r²SCAN predicts that SnSi3C2Ge2 [Pm] has an a-axis lattice constant of 4.934 angstrom, a lattice parameter b of 3.136 angstrom, a cell length c of 8.082 angstrom, a density of 4.943 g/cc, a nearest-neighbor distance averaged over all atoms of 2.084 angstrom and a β (conventional cell) of 91.21 deg.
Experimentally, ZnV2O6 (C2) has a density of 4.38 g/cm³ (single crystal, X-ray density). GGA-PBE gives ZnV2O6 [C2/m, #12] (remark: doubtful: this method may have relaxed the cell to another structure than the given one) an a-axis lattice constant of 9.869 angstrom, a lattice parameter b of 3.569 angstrom, a cell length c of 6.968 angstrom, a density of 3.607 g/cc, a nearest-neighbor distance averaged over all atoms of 1.747 angstrom and a β (conventional cell) of 99.08 deg.
LDA predicts that Zn3CTe [Pmmm, #47] (at 8 GPa) has an a-axis lattice constant of 3.228 angstrom, a lattice parameter b of 3.761 angstrom, a cell length c of 6.257 angstrom, a density of 7.339 g/cc, a nearest-neighbor distance averaged over all atoms of 2.105 angstrom and a minimum distance from Te to its nearest neighbors of 2.628 angstrom.
PBE+D3(BJ) predicts that ordered Hf0.5Zr0.5S2 [P-3m1, #164] (ε_biax = -1.6% in the (0001) plane) has an a-axis lattice constant of 3.559 angstrom, a cell length c of 11.53 angstrom, a density of 5.224 g/cc, a nearest-neighbor distance averaged over all atoms of 2.536 angstrom, a minimum distance from Hf to its nearest neighbors of 2.532 angstrom and a longest Hf bond length in the first coordination shell of 2.532 angstrom.
GGA-PBE gives HfZr2Ni3Al3 [Amm2] an a-axis lattice constant of 3.507 angstrom, a lattice parameter b of 11.88 angstrom, a cell length c of 6.894 angstrom, a density of 7.146 g/cc, a nearest-neighbor distance averaged over all atoms of 2.577 angstrom and a minimum distance from Hf to its nearest neighbors of 2.702 angstrom.
PBE+U gives Gd4Pd4Ge3 [C2/c, #15] an a-axis lattice constant of 21.59 angstrom, a lattice parameter b of 5.625 angstrom, a cell length c of 7.967 angstrom and a β (conventional cell) of 109.3 deg.
Experimentally, SnP (I4mm) has a = 3.831, c = 5.963 Å (GeP type, tetragonal, high-pressure phase quenched to ambient, powder X-ray diffraction) and a density of 5.68 g/cm³ (GeP type, tetragonal, high-pressure phase quenched to ambient, powder X-ray diffraction). GGA-PBE gives tetragonal SnP an a-axis lattice constant of 3.863 angstrom, a cell length c of 6.067 angstrom, a density of 5.491 g/cc, a nearest-neighbor distance averaged over all atoms of 2.634 angstrom and a minimum distance from Sn to any other atom of 2.634 angstrom.
GGA-PBE predicts that InGaS3 [R32, #155] has an a-axis lattice constant of 6.450 angstrom, a cell length c of 17.30 angstrom, a density of 4.486 g/cc and a nearest-neighbor distance averaged over all atoms of 2.511 angstrom.
r²SCAN predicts that FePdNi2 [R3m, #160] (uniaxial strain ε = -1% along [0001]) has an a-axis lattice constant of 2.614 angstrom, a cell length c of 24.68 angstrom, a density of 9.540 g/cc, a nearest-neighbor distance averaged over all atoms of 2.501 angstrom, a minimum distance from Pd to its nearest neighbors of 2.614 angstrom and a longest Pd bond length in the first coordination shell of 2.639 angstrom.
GGA-PBE gives Bi2Te [P-3m1, #164] (ε_biax = -0.75% in the (0001) plane) an a-axis lattice constant of 4.404 angstrom, a cell length c of 25.19 angstrom, a density of 8.565 g/cc, a nearest-neighbor distance averaged over all atoms of 3.136 angstrom, a minimum distance from Bi to its nearest neighbors of 3.096 angstrom and a longest Bi bond length in the first coordination shell of 3.477 angstrom.
In experiments on CrTe (NiAs type (B8), P63/mmc), a = 3.96, c = 6.17 Å (X-ray powder diffraction). GGA-PBE predicts that NiAs-type CrTe (AFM stacking of FM (0001) layers) has an a-axis lattice constant of 4.123 angstrom, a cell length c of 6.020 angstrom, a density of 6.729 g/cc and a nearest-neighbor distance averaged over all atoms of 2.816 angstrom.
GGA-PBEsol predicts that BiTiO3 [Pm-3m] (at 4 GPa) has an a-axis lattice constant of 3.893 angstrom, a density of 8.582 g/cc, a nearest-neighbor distance averaged over all atoms of 2.108 angstrom, a minimum distance from O to its nearest neighbors of 1.946 angstrom, a longest O bond length in the first coordination shell of 1.946 angstrom and a volume change of -1.952 %.
GGA-PBEsol gives Fe2Si3 [P-4c2, #116] (ε_biax = +0.75% in the (001) plane) an a-axis lattice constant of 5.315 angstrom, a cell length c of 8.332 angstrom, a density of 5.531 g/cc, a nearest-neighbor distance averaged over all atoms of 2.206 angstrom, a minimum distance from Si to its nearest neighbors of 2.190 angstrom and a longest Si bond length in the first coordination shell of 2.440 angstrom.
GGA-PBE predicts that ordered Cd0.5Zn0.5Se0.5Te0.5 [P3m1, #156] (uniaxial strain ε = -1.5% along [1-100]) has an a-axis lattice constant of 4.320 angstrom, a cell length c of 7.168 angstrom, a density of 5.452 g/cc, a nearest-neighbor distance averaged over all atoms of 2.575 angstrom, a minimum distance from Se to its nearest neighbors of 2.485 angstrom and a longest Se bond length in the first coordination shell of 2.678 angstrom.
r²SCAN gives YAl3O6 [C2/m, #12] (ε_biax = -3.6% in the (001) plane) an a-axis lattice constant of 10.29 angstrom, a lattice parameter b of 3.138 angstrom, a cell length c of 6.965 angstrom, a density of 4.080 g/cc, a nearest-neighbor distance averaged over all atoms of 1.804 angstrom and a minimum distance from Y to its nearest neighbors of 2.199 angstrom.
GGA-PBEsol predicts that Ta3WC4 [R-3m, #166] (at 10 GPa) has an a-axis lattice constant of 3.096 angstrom, a cell length c of 30.27 angstrom, a density of 15.36 g/cc, a nearest-neighbor distance averaged over all atoms of 2.181 angstrom, a minimum distance from C to its nearest neighbors of 2.166 angstrom and a longest C bond length in the first coordination shell of 2.199 angstrom.